{"formula": "IrRhZnSn", "sg": "F-43m", "case": "(110) surface, 6.6 Å film", "xc": "DFT-PBEsol", "E_surf [J/m²]": 1.44}
{"formula": "Ti4IrRh", "sg": "No. 123", "case": "(1 0 1) facet, t_film = 8.7 Å", "xc": "r²SCAN+SOC", "E_surf [J/m²]": 2.52}